Simulation summary

compound & symmetry & case & theory & remark & defect formation enthalpy ΔH$_{f}$ [eV] \\
\hline
Zn$_{3}$Ti$_{2}$Hf & P4/mmm, #123 & point defect Hf$_\text{Ti}^{0}$, 24-atom cell, from the pure elements & WC & doubtful: it includes the strain energy of another functional's geometry & -0.06 \\
Ag$_{4}$YMg$_{6}$ & P$\bar{6}$m2, #187 & point defect V$_\text{Mg}^{0}$ (13-fold site), 33-atom cell, from the pure elements & PBEsol & doubtful & 1.37 \\
Sn$_{5}$SiGe$_{6}$ & P1, #1 & point defect V$_\text{Sn}^{0}$ (next to 1 Ge and 3 Sn), 24-atom cell, from the pure elements & r2SCAN & doubtful: it includes the strain energy of another functional's geometry & 1.62 \\
Sn$_{2}$Pb$_{3}$Se$_{4}$Te & Cm, #8 & point defect Pb$_\text{Sn}^{0}$ (next to 6 Se), 30-atom cell, from the pure elements & WC & doubtful: it includes the strain energy of another functional's geometry & -0.24 \\
CdSe & R3m & neutral Se vacancy (site 3 of 3), 42-atom cell, Cd-rich & PET-MAD-S 1.6+D3(BJ) (machine-learned potential) & - & 1.62 \\
Ga6PAs4Sb & Pm & neutral Sb-on-As antisite (site 4 of 4), 24-atom cell, from the pure elements & AM05 & doubtful: it includes the strain energy of another functional's geometry & 0.67 \\
BiAg$_{5}$Sc$_{6}$ & Immm, #71 & point defect V$_\text{Ag}^{0}$ (site 3 of 3), 24-atom cell, from the pure elements & PBEsol & doubtful: it relaxed to a cell whose proportions differ from the given one's by over 8% & 1.37 \\
SrCaZn2Si2 & P-3m1 & neutral Zn-on-Si antisite, 24-atom cell, from the pure elements & PBEsol & - & 1.04 \\
Zn$_{4}$Hg$_{3}$S$_{7}$ & I$\bar{4}$m2, #119 & point defect V$_\text{S}^{0}$ (site 3 of 4), 28-atom cell, from the pure elements & PBEsol & - & 1.93 \\
Ga$_{2}$NiRhLa & P4/nmm, #129 & point defect Rh$_\text{Ni}^{0}$, 30-atom cell, from the pure elements & PBEsol & - & -0.44 \\
SnCu$_{2}$Br$_{6}$ & - & point defect V$_\text{Br}^{0}$ in a sheet, 36-atom cell, from the pure elements & r2SCAN & - & 1.62 \\
TaGe$_{2}$ (tantalum digermanide) & P3$_{1}$12, #151 & point defect V$_\text{Ge}^{0}$, 27-atom cell, Ge-rich & r2SCAN & doubtful: it includes the strain energy of another functional's geometry & 1.06 \\
MoWTaP$_{3}$ & R3, #146 & point defect W$_\text{i}^{0}$, 24-atom cell, from the pure elements & LDA & doubtful: it includes the strain energy of another functional's geometry & 7.23 \\
Al$_{3}$Sc$_{5}$ & P4/mmm, #123 & point defect He$_\text{i}^{0}$, 32-atom cell, Sc-rich & r²SCAN+rVV10 & doubtful: it includes the strain energy of another functional's geometry & 1.80 \\
Pt$_{2}$Mo$_{5}$Ti & P$\bar{4}$m2, #115 & point defect V$_\text{Ti}^{0}$, 32-atom cell, from the pure elements & MS1 & doubtful: it includes the strain energy of another functional's geometry & 3.60 \\
In$_{3}$RhCa$_{2}$ & P6$_{3}$/mmc, #194 & point defect V$_\text{Rh}^{0}$, 36-atom cell, from the pure elements & r²SCAN+SOC & doubtful: it includes the strain energy of another functional's geometry & 2.00 \\
NiFeSb$_{6}$ & C2/m, #12 & point defect Sb$_\text{i}^{0}$, 32-atom cell, from the pure elements & r2SCAN & - & 1.81 \\
CuIr$_{4}$La$_{2}$Si$_{3}$ & P$\bar{4}$m2, #115 & point defect O$_\text{i}^{0}$, 30-atom cell, from the pure elements & SOGGA & doubtful: it includes the strain energy of another functional's geometry & -2.21 \\
Na$_{2}$HSI & P2$_{1}$/m, #11 & point defect V$_\text{I}^{0}$, 40-atom cell, from the pure elements & PBEsol & - & 3.61 \\
ordered Ge$_{0.625}$Si$_{0.375}$ & P$\bar{4}$m2, #115 & point defect Si$_\text{Ge}^{0}$ (site 1 of 3), 32-atom cell, Ge-rich & LDA & doubtful: it includes the strain energy of another functional's geometry & -0.03 \\
AgNaCl$_{6}$ & P$\bar{1}$, #2 & point defect V$_\text{Cl}^{0}$ (3-fold site), 32-atom cell, from the pure elements & HSE06+D3(BJ) & doubtful: it includes the strain energy of another functional's geometry & 0.76 \\
Pd$_{8}$Si$_{2}$S & P$\bar{1}$, #2 & point defect V$_\text{Si}^{0}$, 33-atom cell, from the pure elements & r2SCAN & - & 2.73 \\
Ga$_{3}$P$_{2}$As & Cc, #9 & point defect Cu$_\text{i}^{0}$, 36-atom cell, from the pure elements & PBEsol & - & 2.01 \\
ZnCd$_{4}$Mg$_{2}$Se$_{7}$ & R3m, #160 & point defect V$_\text{Cd}^{0}$ (site 3 of 4), 42-atom cell, from the pure elements & r²SCAN+D4 & doubtful: it includes the strain energy of another functional's geometry & 3.86 \\
ordered Ga$_{0.75}$Al$_{0.25}$As$_{0.875}$Sb$_{0.125}$ & Pmm2, #25 & point defect V$_\text{As}^{0}$ (site 2 of 4), 32-atom cell, from the pure elements & PET-OMat-S (machine-learned potential) & - & 3.24 \\
Sr2CaPt6PdB2 & P-1 & neutral Sr vacancy, 36-atom cell, from the pure elements & r2SCAN & - & 2.26 \\
Al5PAs2Sb2 & R3m & neutral Sb-on-P antisite, 70-atom cell, from the pure elements & PET-OMat-S (machine-learned potential) & - & 0.64 \\
Al$_{2}$InYN$_{4}$ & I$\bar{4}$, #82 & point defect V$_\text{N}^{0}$, 40-atom cell, from the pure elements & HSE06 & - & 3.49 \\
Pd$_{2}$La$_{2}$Mg & P4/mbm, #127 & point defect V$_\text{La}^{0}$, 30-atom cell, from the pure elements & PET-OMAD-S (machine-learned potential) & - & 2.79 \\
Bi$_{2}$Sb$_{2}$Te$_{3}$ & R$\bar{3}$m, #166 & point defect Te$_\text{Sb}^{0}$, 28-atom cell, from the pure elements & HSE06 & doubtful: it includes the strain energy of another functional's geometry & 1.16 \\
LiBa3Nb2O9 & P-3m1 & neutral O vacancy (next to 1 Li and 1 Nb), 30-atom cell, from the pure elements & HSE06 & doubtful: it includes the strain energy of another functional's geometry & -2.33 \\
Pd3CuZn2 & P4/mmm & neutral Pd vacancy (next to 4 Cu, 6 Pd and 4 Zn), 24-atom cell, from the pure elements & MACE-MPA-0 (machine-learned potential) & - & 1.40 \\